{"formula": "KHgCl3", "sg": "Pm-3m", "xc": "PBEsol", "remark": "without LO-TO splitting", "top zone-centre optical mode [cm-1]": 238}
{"formula": "Hf5Fe4Ga", "sg": "P4/mmm, No. 123", "xc": "PBEsol", "remark": "without LO-TO splitting", "top zone-centre optical mode [cm-1]": 236}
{"formula": "Mo3Se4", "sg": "R-3m, No. 166", "xc": "rVV10", "remark": "not the ground state; without LO-TO splitting", "top zone-centre optical mode [cm-1]": 222}
{"formula": "C2Cl4N3P", "sg": "Cmcm", "case": "at 6 GPa", "xc": "r²SCAN+D3(BJ)", "remark": "without LO-TO splitting", "top zone-centre optical mode [cm-1]": 1576}
{"formula": "HfTa", "sg": "Pm-3m, No. 221", "case": "ε_biax = -2.25% in the (001) plane, all other strains zero", "xc": "PBEsol", "remark": "without LO-TO splitting", "top zone-centre optical mode [cm-1]": 157}
{"formula": "As5P", "case": "freestanding sheet, ε_biax = +3% in plane", "xc": "r²SCAN", "remark": "doubtful: it relaxed to a cell whose proportions differ from the given one's by over 8%; without LO-TO splitting", "top zone-centre optical mode [cm-1]": 367}
{"formula": "KAgHgS2", "sg": "C2/m, No. 12", "xc": "PBEsol", "remark": "without LO-TO splitting", "top zone-centre optical mode [cm-1]": 282}
{"formula": "HgZn5Se2Te4", "sg": "P3m1, No. 156", "xc": "PET-MAD-S 1.6 (machine-learned potential)", "remark": "without LO-TO splitting", "top zone-centre optical mode [cm-1]": 225}